With r2SCAN meta-GGA, we obtain for tetragonal CaSiAs$_{2}$ (I$\bar{4}$2d, #122) (remark: signs depend on the cell's orientation) a nonlinear optical coefficient d$_{14}$ of 32.6 pm/V.
With r2SCAN with spin–orbit coupling, we obtain for electrons in In2(C2O4)(SeO3)2·4H2O (P-1) (remark: The electrons are so heavy that they may hop rather than move in bands, which the calculation assumes) a S (600 K, doping 1e+18 cm⁻³) of -738 uV/K, a S (600 K, doping 1e+19 cm⁻³) of -539 uV/K, a S (600 K, doping 1e+20 cm⁻³) of -340 uV/K and a S (600 K, doping 1e+21 cm⁻³) of -135 uV/K.